Computed values

Si-I, (Sn_Si + V_Si) complex, charge -1, spin 1/2, about C2h symmetry, nucleus: Si with 4 Si at 2.35 to 2.36 Å, 3.89 Å from the atom with the most spin, mean of 4 alike | DD-PBE0 on HSE06 geometries (remark: sensitive to the k-mesh) | atomic spin population (Voronoi partitioning) 0.016 electrons
3C-GaP, (V_Ga + V_P) complex, charge -1, spin 1/2, about Cs symmetry, nucleus: P with 4 Ga at 2.36 to 2.37 Å, 5.84 Å from the atom with the most spin, mean of 2 alike | PBEsol on HSE06 geometries (remark: this charge is never the stable one) | atomic spin population (Voronoi partitioning) 0.009 electrons
beta-Si3N4 (No. 176), (P_Si + V_N) complex, charge -1, spin 1/2, on the N site with 3 Si at a mean 1.74 Å, about C1 symmetry, nucleus: Si with 3 N at 1.78 to 1.83 Å, 2.82 Å from the atom with the most spin | PBEsol on HSE06 geometries (remark: this charge is never the stable one) | atomic spin population (Voronoi partitioning) 0.186 electrons
4H-SiC, (V_Si + O_i) complex, 4H polytype, charge +1, spin 1/2, on the hexagonal site of Si, about Cs symmetry, nucleus: Si with 4 C at 1.87 to 1.98 Å, 3.15 Å from the atom with the most spin | r2SCAN on HSE06 geometries (remark: a lower, rearranged state exists) | atomic spin population (Voronoi partitioning) 0.001 electrons